First-principles data

harmonic phonons in HSE06 (as a correction to r²SCAN's) run on Ruddlesden-Popper ZrBa2O4 finished: mean phonon frequency by HSE06 = 252.8 cm⁻¹, zero-point energy by HSE06 = 47.0 meV per atom, lowest phonon among the waves that double the cell (negative if imaginary) by HSE06 = 30 cm⁻¹, highest phonon by HSE06 = 784 cm⁻¹
harmonic phonons in HSE06 (as a correction to r²SCAN's) run on LiSbO3 (Pnna) finished: mean phonon frequency by HSE06 = 402 cm⁻¹, zero-point energy by HSE06 = 74.7 meV per atom, lowest phonon among the waves that double the cell (negative if imaginary) by HSE06 = 68 cm⁻¹, top of the phonon spectrum by HSE06 = 808 cm⁻¹, root-mean-square displacement of O along one axis at 0 K by HSE06 = 0.0537 Å, mean force constant of O by HSE06 = 252 N/m
harmonic phonons in HSE06 (as a correction to r²SCAN's) run on ZnHgCa2S4 (No. 82) finished: mean phonon frequency by HSE06 = 181 cm⁻¹, zero-point energy by HSE06 = 33.7 meV per atom, lowest phonon among the waves that double the cell (negative if imaginary) by HSE06 = 30 cm⁻¹, top of the phonon spectrum by HSE06 = 334 cm⁻¹, root-mean-square displacement of Zn along one axis at 0 K by HSE06 = 0.05068 Å
harmonic phonons in HSE06 (as a correction to r²SCAN's) run on half-Heusler lithium zinc arsenide (No. 216) finished: mean phonon frequency by HSE06 = 205 cm⁻¹, zero-point energy by HSE06 = 38.2 meV per atom, lowest phonon among the waves that double the cell (negative if imaginary) by HSE06 = 72 cm⁻¹, top of the phonon spectrum by HSE06 = 373 cm⁻¹, root-mean-square displacement of Zn along one axis at 0 K by HSE06 = 0.04719 Å
harmonic phonons in HSE06 (as a correction to r²SCAN's) run on Sc2TiO5 (Cmc21) finished: mean phonon frequency by HSE06 = 391 cm⁻¹, zero-point energy by HSE06 = 72.7 meV per atom, lowest phonon among the waves that double the cell (negative if imaginary) by HSE06 = 76 cm⁻¹, top of the phonon spectrum by HSE06 = 864 cm⁻¹, root-mean-square displacement of O along one axis at 0 K by HSE06 = 0.0554 Å, mean force constant of O by HSE06 = 217 N/m
harmonic phonons in HSE06 (as a correction to r²SCAN's) run on BaBAsO5 (P3121) finished: mean phonon frequency by HSE06 = 466 cm⁻¹, zero-point energy by HSE06 = 86.7 meV per atom, lowest phonon among the waves that double the cell (negative if imaginary) by HSE06 = 51 cm⁻¹, top of the phonon spectrum by HSE06 = 1143 cm⁻¹, root-mean-square displacement of Ba along one axis at 0 K by HSE06 = 0.0384 Å, mean force constant of Ba by HSE06 = 90.6 N/m
harmonic phonons in HSE06 (as a correction to r²SCAN's) run on β-magnesium molybdate finished: mean phonon frequency by HSE06 = 403 cm⁻¹, zero-point energy by HSE06 = 74.9 meV per atom, lowest phonon among the waves that double the cell (negative if imaginary) by HSE06 = 49 cm⁻¹, top of the phonon spectrum by HSE06 = 1053 cm⁻¹, root-mean-square displacement of O along one axis at 0 K by HSE06 = 0.0636 Å, mean force constant of O by HSE06 = 284 N/m
harmonic phonons in HSE06 (as a correction to r²SCAN's) run on ceria (CeO2) (Fm-3m) finished: mean phonon frequency by HSE06 = 306 cm⁻¹, zero-point energy by HSE06 = 57.0 meV per atom, lowest frequency by HSE06 among the waves that double the primitive cell (negative if imaginary) = 115.2 cm⁻¹, top of the phonon spectrum by HSE06 = 611 cm⁻¹
harmonic phonons in HSE06 (as a correction to r²SCAN's, with PBEsol+U's Born charges) run on monoclinic ferric arsenate (No. 14) finished: mean phonon frequency by HSE06 = 414 cm⁻¹, zero-point energy by HSE06 = 77.0 meV per atom, lowest phonon among the waves that double the cell (negative if imaginary) by HSE06 = 57 cm⁻¹, top of the phonon spectrum by HSE06 = 997 cm⁻¹, mean force constant of Fe by HSE06 = 293.2 N/m
harmonic phonons in HSE06 (as a correction to r²SCAN's, with PBEsol+U's Born charges) run on NiMg3O4 (No. 221) finished: mean phonon frequency by HSE06 = 382 cm⁻¹, zero-point energy by HSE06 = 71.1 meV per atom, lowest phonon among the waves that double the cell (negative if imaginary) by HSE06 = 170 cm⁻¹, top of the phonon spectrum by HSE06 = 660 cm⁻¹, root-mean-square displacement of O along one axis at 0 K by HSE06 = 0.0507 Å, mean force constant of O by HSE06 = 197 N/m
harmonic phonons in HSE06 (as a correction to r²SCAN's) run on Sn3TiO8 (No. 71) finished: mean phonon frequency by HSE06 = 388 cm⁻¹, zero-point energy by HSE06 = 72.2 meV per atom, lowest phonon among the waves that double the cell (negative if imaginary) by HSE06 = 85 cm⁻¹, top of the phonon spectrum by HSE06 = 796 cm⁻¹, root-mean-square displacement of Ti along one axis at 0 K by HSE06 = 0.0391 Å, mean force constant of Ti by HSE06 = 287 N/m
harmonic phonons in HSE06 (as a correction to r²SCAN's) run on ZnCdCa2S4 (No. 121) finished: mean phonon frequency by HSE06 = 187 cm⁻¹, zero-point energy by HSE06 = 34.8 meV per atom, lowest phonon among the waves that double the cell (negative if imaginary) by HSE06 = 34 cm⁻¹, top of the phonon spectrum by HSE06 = 353 cm⁻¹, root-mean-square displacement of Zn along one axis at 0 K by HSE06 = 0.05054 Å
harmonic phonons in HSE06 (as a correction to r²SCAN's) run on ZrBiO4 (No. 2) finished: mean phonon frequency by HSE06 = 329 cm⁻¹, zero-point energy by HSE06 = 61.2 meV per atom, lowest phonon among the waves that double the cell (negative if imaginary) by HSE06 = 37 cm⁻¹, highest phonon by HSE06 = 748 cm⁻¹
harmonic phonons in HSE06 (as a correction to r²SCAN's) run on Sn2MgO5 (No. 63) finished: mean phonon frequency by HSE06 = 379 cm⁻¹, zero-point energy by HSE06 = 70.5 meV per atom, lowest phonon among the waves that double the cell (negative if imaginary) by HSE06 = 57 cm⁻¹, top of the phonon spectrum by HSE06 = 776 cm⁻¹, root-mean-square displacement of O along one axis at 0 K by HSE06 = 0.0555 Å, mean force constant of O by HSE06 = 234 N/m
harmonic phonons in HSE06 (as a correction to r²SCAN's) run on strontium gallium tantalate (No. 87) finished: mean phonon frequency by HSE06 = 319 cm⁻¹, zero-point energy by HSE06 = 59.4 meV per atom, lowest phonon among the waves that double the cell (negative if imaginary) by HSE06 = 41 cm⁻¹, top of the phonon spectrum by HSE06 = 864 cm⁻¹, mean force constant of O by HSE06 = 204 N/m, mean frequency of O's phonons by HSE06 = 418 cm⁻¹
harmonic phonons in HSE06 (as a correction to r²SCAN's) run on α-W2La2O9 finished: mean phonon frequency by HSE06 = 362 cm⁻¹, zero-point energy by HSE06 = 67.3 meV per atom, lowest phonon among the waves that double the cell (negative if imaginary) by HSE06 = 32 cm⁻¹, top of the phonon spectrum by HSE06 = 947 cm⁻¹, root-mean-square displacement of W along one axis at 0 K by HSE06 = 0.0277 Å
harmonic phonons in HSE06 (as a correction to r²SCAN's, with PBEsol+U's Born charges) run on RuGaO4 (No. 14) finished: mean phonon frequency by HSE06 = 401 cm⁻¹, zero-point energy by HSE06 = 74.5 meV per atom, lowest phonon among the waves that double the cell (negative if imaginary) by HSE06 = 103 cm⁻¹, top of the phonon spectrum by HSE06 = 827 cm⁻¹, root-mean-square displacement of Ga along one axis at 0 K by HSE06 = 0.0371 Å, mean force constant of Ga by HSE06 = 225.2 N/m
harmonic phonons in HSE06 (as a correction to r²SCAN's) run on Sr4Ba3O7 (No. 71) finished: mean phonon frequency by HSE06 = 190 cm⁻¹, zero-point energy by HSE06 = 35.3 meV per atom, lowest phonon among the waves that double the cell (negative if imaginary) by HSE06 = 32 cm⁻¹, top of the phonon spectrum by HSE06 = 454 cm⁻¹, root-mean-square displacement of Ba along one axis at 0 K by HSE06 = 0.0368 Å, mean force constant of Ba by HSE06 = 107.3 N/m
harmonic phonons in HSE06 (as a correction to r²SCAN's) run on MoLiS2 (No. 2) finished: mean phonon frequency by HSE06 = 282 cm⁻¹, zero-point energy by HSE06 = 52.5 meV per atom, lowest phonon among the waves that double the cell (negative if imaginary) by HSE06 = 53 cm⁻¹, top of the phonon spectrum by HSE06 = 455 cm⁻¹, root-mean-square displacement of Li along one axis at 0 K by HSE06 = 0.0958 Å, mean force constant of Li by HSE06 = 32.6 N/m
harmonic phonons in HSE06 (as a correction to r²SCAN's) run on chalcopyrite copper gallium telluride finished: mean phonon frequency by HSE06 = 130 cm⁻¹, zero-point energy by HSE06 = 24.2 meV per atom, lowest phonon among the waves that double the cell (negative if imaginary) by HSE06 = 44 cm⁻¹, top of the phonon spectrum by HSE06 = 221 cm⁻¹, root-mean-square displacement of Te along one axis at 0 K by HSE06 = 0.0386 Å, mean force constant of Te by HSE06 = 128 N/m
harmonic phonons in HSE06 (as a correction to r²SCAN's) run on ZrCa6O8 (No. 225) finished: mean phonon frequency by HSE06 = 309 cm⁻¹, zero-point energy by HSE06 = 57.4 meV per atom, lowest frequency by HSE06 among the waves that double the primitive cell (negative if imaginary) = 97.5 cm⁻¹, top of the phonon spectrum by HSE06 = 622 cm⁻¹
harmonic phonons in HSE06 (as a correction to r²SCAN's) run on Ca6PbO8 (Fm-3m) finished: mean phonon frequency by HSE06 = 294 cm⁻¹, zero-point energy by HSE06 = 54.6 meV per atom, lowest frequency by HSE06 among the waves that double the primitive cell (negative if imaginary) = 80.1 cm⁻¹, top of the phonon spectrum by HSE06 = 553 cm⁻¹